First-principles data

r2SCAN+rVV10 predicts that Cu substituting for Mn (site 1 of 2) in Mn4CoNi15 (P4/mmm) (12.5% Cu) has an electronic DOS in a window of about ±0.4 eV centered on the Fermi energy of 0.728 states/eV per atom, a spin polarisation in the vicinity of the Fermi level of -50.50 %, a net spin magnetisation per cell of 49.89 μB and a max. atomic spin moment ms of 3.652 μB.
DFT-PBEsol predicts that W substituting for Sc in Sc2NbSi2 (P4/mbm) (1 in 12) has an electronic DOS in a window of about ±0.4 eV centered on the Fermi energy of 0.719 states/eV per atom.
DFT-PBEsol predicts that Sc4PS4 (I4/m) has an electronic DOS in a window of about ±0.4 eV centered on the Fermi energy of 0.282 states/eV per atom.
DFT-PBEsol gives Pt substituting for Pd in Hf4IrPd (P4/mcc) (1 in 4) an electronic DOS in a window of about ±0.4 eV centered on the Fermi energy of 1.115 states/eV per atom.